[DFT (r2SCAN)] AuAl (space group Pnma), Tl substituting for Al, 6.25% Tl: density of states within about 0.4 eV of the Fermi energy = 0.237 states/eV per atom
[WC] Ca3Pd2Ag7 (space group R-3m): density of states within about 0.4 eV of the Fermi energy = 0.411 states/eV per atom